| Compound | Space group | Functional | Si-site V_zz [×10²¹ V/m²] | EFG asymmetry parameter η at the Si site | Cl-site V_zz [×10²¹ V/m²] | EFG asymmetry parameter η at the Cl site | Magnitude of the Cl quadrupole coupling constant [MHz] | Position of the highest-frequency peak in the chlorine NQR spectrum [MHz] |
|---|---|---|---|---|---|---|---|---|
| C9H19ClN2O2S2Si | Pc | r²SCAN+rVV10 | 5.93 | 0.99 | 1.50 | 0.99 | 2.96 | 1.71 |